Computed values

Ge(111), with one Cl on each top Ge atom, after adsorbing 2.4 O per nm², removal of one surface atom as GeCl(g), 1.25 nm² cell
functional: r2SCAN+rVV10
remark: not checked against measurements; a rebuilt layer, which a real surface needn't reach; an upper bound
removal energy (at the easiest site found, with any ligands taken from the surface): 3.06 eV

GaN, lithium–germanium complex (Li(Ga)–Ge(Ga)), charge 0, spin 1/2, about Cs symmetry, nucleus: N with 3 Ga at 1.94 Å, with the most spin
functional: HSE06
isotropic ¹⁴N hyperfine coupling a: 29.0 MHz
axial ¹⁴N hyperfine coupling b (A∥ = a + 2b): 36.7 MHz
quadrupole coupling eQVzz/h of ¹⁴N: 4.41 MHz
field-gradient asymmetry η: 0.00
net spin on the atom (in its Voronoi cell): 0.794 electrons
net s spin on the atom (in its PAW sphere): 0.020 electrons

cubic SrTiO3, substitutional vanadium on the strontium site
functional: DD-RSH-CAM
remark: less sure for a partly filled d or f shell; this method missed its lab check
transition level above valence band (+3/+2): 1.49 eV
transition level below conduction band (+3/+2): 2.78 eV
transition level above valence band (+2/+1): 1.80 eV
transition level below conduction band (+2/+1): 2.47 eV
transition level above valence band (+1/0): 3.18 eV
transition level below conduction band (+1/0): 1.08 eV

hydroxylated (010) surface of β-Ga2O3 with OH densities of 5.8 nm⁻² (terminal) and 5.8 nm⁻² (bridging), Cl atom (in AlCl2; bonded to Al, and to Ga of the surface; accepting an H bond from O) of the adsorbed product of the step O-H* + AlCl3 → O-AlCl2* + HCl, areal coverage of 0.73 per square nanometer
functional: HSE06 ΔSCF on r2SCAN+rVV10 geometries
remark: its lab check passed, but had no case like this; the product may have lower forms
core-level Cl 2p3/2 binding energy (from the vacuum level of the adsorbate-free surface, calibrated to one measured line): 204.01 eV

hydroxylated (-111) face of monoclinic-phase HfO2 bearing 2.3 terminal and 2.3 bridging OH groups per square nanometer, surface O atom (bonded to 2 Hf, and to W of the adsorbate; 0.6 Å below the adsorbate-free surface's top heavy atom) beside intact adsorbed WCl6, areal coverage of 0.76 per square nanometer
functional: r2SCAN+rVV10
remark: at best metastable, as a reacted form is lower; a bond of the surface opens
shortest bond length O-Hf: 2.30 Å
longest bond length O-Hf: 2.65 Å
bond length O-W (to the adsorbate): 1.85 Å

Si/C co-substituted zinc-blende Al0.67Sc0.33N with cation-site Si and anion-site C fractions of 8.33% and 8.33% respectively, zero stress, one Al28Sc16Si4C4N44 special quasirandom structure (SQS)
functional: LDA
remark: not checked against measurements
energy relative to the wurtzite phase: 104.7 meV per formula unit

amorphous In-Ga oxide (In:Ga = 1:5), O atom (bonded to 1 In and 2 Ga at 1.84 to 2.23 Å), defect-free, quenched sample 8
functional: LAK on r2SCAN geometries
remark: such values missed their lab check; a learned potential made the glass
quadrupole coupling C_Q of ¹⁷O: 6.02 MHz

polar orthorhombic (Pca21) HfO2 with Mg on 6.25% of the cation sites and Ta on 12.5% of the cation sites, zero stress, one Hf26Ta4Mg2O64 special quasirandom structure (SQS)
functional: r2SCAN+rVV10
mean Bader charge of Ta: 3.04 e
mean Bader charge of Mg: 1.77 e

AlN, vacancy–zinc complex (V(Al)–Zn(Al)), charge -1, spin 3/2, about Cs symmetry, nucleus: N with 3 Al at 1.84 Å, 3.24 Å from the atom with the most spin
functional: DD-PBE0 on HSE06 geometries
isotropic ¹⁴N hyperfine coupling a: 9.08 MHz
axial ¹⁴N hyperfine coupling b (A∥ = a + 2b): 5.28 MHz
quadrupole coupling eQVzz/h of ¹⁴N: 1.94 MHz
net spin on the atom (in its Voronoi cell): 0.336 electrons

monolayer MoSe2, etch step ClF3(g) → ClF2 (near the surface, with no covalent bond to it) + F (on 1 Se), where the ClF2 is held as an anion (ClF3 breaking its Cl-F bond), in-plane cell area of 1.51 nm²
functional: HSE06-D3(BJ)//r2SCAN+rVV10
remark: not checked against measurements
activation barrier (from the adsorbed state): 0.41 eV
transition-state energy (relative to the separated reactants): 0.07 eV
reverse barrier: 0.93 eV

a rearranged form of bare C54-TiSi2(001), after adsorbing 11.5 Br per nm², 1.57 nm² cell
functional: RPBE//r2SCAN+rVV10
remark: a rebuilt layer, which a real surface needn't reach
work function: 5.05 eV
change in work function from the unmodified surface: 0.76 eV

solid Mn(C11H21Si2)2 (C11H21Si2 has SMILES C[Si](C)(C)c1cc[c-]([Si](C)(C)C)c1), molecular solid, P21/c, 4 f.u. per primitive cell
functional: rev-vdW-DF2
density: 1.165 g/cm³
lattice constant along the unique axis: 12.873 Å

m-ZrO2, hydrogen–chlorine complex (H(i)–Cl(O)), charge +1, spin 1/2, on the O site with 3 Zr at a mean 2.09 Å, about C1 symmetry, nucleus: Zr with 6 O at 2.11 to 2.27 Å and 1 Cl at 2.44 Å, with the most spin
functional: PBEsol on HSE06 geometries
remark: hardly checked against measurements for such a metal; this charge is never the stable one; the orbital term is left out, and may be large; the isotropic part lacks core polarization
axial ⁹¹Zr hyperfine coupling b (A∥ = a + 2b): 10.1 MHz

thermal ALD of iridium on Ir(111) with Ir(CH2CHCH2)(CO)3 as the precursor, followed by O2 and then NH3, doses: 10 Pa for 2 s then 100 Pa for 10 s then 100 Pa for 10 s, with 5 s purges
functional: a mean-field microkinetic model on optB88-vdW//rev-vdW-DF2 (worse than guessing on published processes)
remark: this model missed its lab check; the model has no sink for the precursor's carbon, so any that stays limits growth; unlimited, CVD-like growth from an endless supply of gas, with solid C favoured; the outcome rests on a by-product's vapour pressure, which is very unsure
net Ir growth per cycle (400 °C): 1400 atoms/nm²

second transition state in the aqueous cleavage of the Si-O bond of SiF-O at a corner of the prism Si6O9, on the edge between its two triangles, whose other corners bear H (a cluster model of SiO2) by H3PO4, 3 further explicit waters, etchant at 1 mol/L, associative path; at this point: Si-O forms and H transfer
functional: ωB97M-V/SMD//B3LYP-D4
Si-O Wiberg bond order (bond to the leaving group): 0.64
intrinsic atomic orbital charge on the central Si: 1.91 e
intrinsic atomic orbital charge on the leaving O: -1.00 e

α-cristobalite SiO2(101) with a single-silanol density of 4.9 nm⁻², band of the O-O stretch of OH bonded to Hf and O (one mode per cell) at the reacting site after the step O-HfCl3* + H2O2 → O-HfCl2(OOH)* + HCl (earlier: HfCl4 binds at O-H and loses Cl as HCl), simulation cell of 1.6 nm²
functional: rev-vdW-DF2
remark: not checked against measurements; the product may have lower forms
infrared intensity (per cell, field normal to the surface): 0.6 km/mol

bare Al(111), ordered monolayer of the carboxylic acid C13H23F3O2 (R-COOH → RCOO* + ½ H2, R = 12,12,12-trifluorododecyl)
functional: r2SCAN+rVV10 on rev-vdW-DF2 geometries
remark: this kind of calculation missed its lab check
packing density with the lowest energy per molecule (out of 3.63, 4.15 and 4.84): 4.84 molecules/nm²

amorphous oxide with a metal composition of In:Ga:Zn = 2:1:2, O atom (bonded to 2 In, 1 Ga and 1 Zn; 2.69 Å from the defect) at an O vacancy (charge +2; the missing O was bonded to 2 In, 1 Ga and 1 Zn; nearest metals Zn at 2.0 Å, Ga at 2.5 Å, In at 2.6 Å, In at 2.7 Å and Ga at 2.8 Å)
functional: HSE06 on r2SCAN geometries
remark: such values missed their lab check; a learned potential made the glass
quadrupole coupling C_Q of ¹⁷O: -3.07 MHz

zinc-blende SiGe, vacancy–boron complex (V(Ge)–B(Ge)), alloy with ordered site occupancy, spin-only moment 0 μ_B at charge state -1, 1 μ_B at charge state -2, higher-energy metastable configuration at charge state -1
functional: r2SCAN
remark: the same atoms are lower as another defect; the spin is unsure; the pair isn't bound at some charges; this method missed its lab check
transition level above valence band (-1/-2): 0.44 eV
transition level below conduction band (-1/-2): 0.33 eV

amorphous In-Ga-Zn oxide (In:Ga:Zn = 1:4:1), Ga atom (bonded to 4 O at 1.81 to 1.87 Å) (the highest in coupling of 3 such), defect-free, quenched sample 6
functional: r2SCAN with semicore states
remark: such values missed their lab check; a learned potential made the glass
quadrupole coupling C_Q of ⁷¹Ga: -7.6 MHz

corundum (Al2O3), substitutional gold on the aluminum site (Au(Al)), total spin moment of 1 μB in the -1 charge state and 0 μB in the -2 charge state
functional: HISS
remark: this method missed its lab check
transition level above valence band (-1/-2): 4.78 eV
transition level below conduction band (-1/-2): 4.67 eV

interstitial H in amorphous In-Al-Zn-O with an In:Al:Zn atomic ratio of 3:1:2
functional: HSE06
remark: a learned potential made the glass; not checked against measurements; the RPA puts such levels lower in energy; some of its traps are shallow in r2SCAN, and may ionise in a larger cell
standard deviation over sites of the transition level (+1/-1): 0.21 eV
standard deviation over sites of the transition level (+1/-1, after any downhill hop at each charge): 0.18 eV

(100) facet of HfF4, ligand transfer F* + TiCl4 → Cl* + TiFCl3, which hands Cl to a top Hf atom (originally bonded to 6 F; already with 1 Cl in place of as many F), cell area 1.52 nm²
functional: r2SCAN+rVV10
remark: this method missed its lab check on barriers; a lower path may exist; the barrier may be largely the molecule's release from another site
activation barrier (from the adsorbed state): 1.04 eV
transition-state energy (relative to the separated reactants): 0.11 eV
reverse barrier (from the adsorbed products): 0.47 eV

clean GaN(10-10), reaction NH3(g) → NH2* + H* (dissociative adsorption; NH2 goes to the Sc atom and H to the N atom) at two bonded surface atoms (bare Sc and bare N), 1.32 nm² cell
functional: r2SCAN+rVV10
N-Sc distance at the transition state (a bond that the reaction forms): 2.17 Å
H-N distance at the transition state (a bond that the reaction forms): 1.34 Å
N-H distance at the transition state (a bond that the reaction breaks): 1.32 Å
lower bound on the transition state's imaginary frequency: 1371 cm-1

bare θ-TaN(0001), ending in Ta, surface Ta atom (bonded to 3 N, and to Cl and Mo of the adsorbate; 0.1 Å above the adsorbate-free surface's top heavy atom) beside reacted MoCl5 (split into Cl2Mo (on Ta) and 3 × Cl (on Ta)), areal coverage of 1.12 per square nanometer
functional: r2SCAN ΔSCF on r2SCAN+rVV10 geometries
remark: its lab check passed, but had no case like this; the surface is metastable, as it has a lower form; other products may be lower
core-level Ta 4f7/2 binding-energy shift (relative to the substrate's own line): -0.66 eV
initial-state part of the Ta 4f7/2 shift (relative to the substrate's own line): -0.30 eV
final-state (screening) part of the Ta 4f7/2 shift (relative to the substrate's own line): -0.36 eV

wurtzite ZnO doped with 25% Mn on the cation sites, zero stress, one Zn36Mn12O48 special quasirandom structure (SQS)
functional: r2SCAN+rVV10
remark: the same calculation in HSE06 missed its lab check; an electronic state is unsure; a structure has almost no gap, so the k-mesh may be too coarse
theoretical band gap (counting any defect levels): 0.02 eV

SiO2-covered Si(001) strained by 1.5% in biaxial compression, O atom (bonded to 1 Si at 1.53 Å; 0.0 Å from the defect's centre; 5.4 Å into the amorphous SiO2 from the interface) at an O dangling bond (backed by one Si) (charge -1; 5.4 Å into the amorphous SiO2 from the interface) in a stack
functional: HSE06
remark: one small model of the interface
intrinsic-atomic-orbital (IAO) charge of O (ground state): -1.06 e

transition state for the gas-phase ligand-exchange reaction ZnH(C2H5) + SiH4 → ZnH2 + SiH3CH2CH3, singlet-state reaction
functional: ωB97X-D3(BJ)
magnitude of the imaginary frequency: 437 cm-1
Zn-Si distance (additional bond between the two reactants): 2.40 Å
Zn-Si Mayer bond order (additional bond between the two reactants): 0.44
total Hirshfeld charge on the first reactant's atoms: 0.10 e

ZnO, indium–silver complex (In(Zn)–Ag(Zn)), charge +1, spin 1/2, about C1 symmetry, nucleus: Zn with 4 O at 1.95 to 1.99 Å, 3.05 Å from the atom with the most spin
functional: HSE06
remark: the isotropic part lacks core polarization
isotropic ⁶⁷Zn hyperfine coupling a: -6.32 MHz
axial ⁶⁷Zn hyperfine coupling b (A∥ = a + 2b): 0.83 MHz

aqueous conversion of [Pb(H3SiO4)2(H2O)2] (distorted seesaw, singlet, ligand bound by 2 O, protonated at O ×6) to [Pb(H3SiO4)2(H2O)] (trigonal pyramidal, singlet, ligand bound by 2 O, protonated at O ×6), balanced by liquid water; ligand, in any protonation state: silicate
functional: LC-ωPBE-D3(BJ)/SMD//B3LYP-D4 with no outer waters
remark: not checked against measurements
standard Gibbs energy change at 25 °C: -15.3 kJ/mol

orthorhombic antipolar HfO2 (space group No. 61, Pbca) containing lanthanum on 6.25% of its cation sites and charge-balancing oxygen vacancies on 1.56% of its O sites, ε_xx = ε_yy = +2% referred to the polar phase's (001) plane, this phase's own lowest-energy orientation, one SQS realization, Hf30La2O63
functional: r2SCAN+rVV10
effective coordination number of La: 6.5
mean bond length of La: 2.398 Å
effective coordination number of Hf: 6.7
mean bond length of Hf: 2.144 Å
effective coordination number of O: 3.3
mean bond length of O: 2.148 Å

rutile TiO2 with 2 Sc for Ti and 1 O vacancy in 8 formula units, lowest arrangement found, (101) film clamped to the lattice of MoO2, space group P1, the ideal rutile cell's axes
functional: r2SCAN+rVV10
remark: not checked against measurements; the film keeps a shear from its dopants' order
lattice constant a: 4.620 Å
lattice constant b: 4.851 Å
lattice constant c: 3.031 Å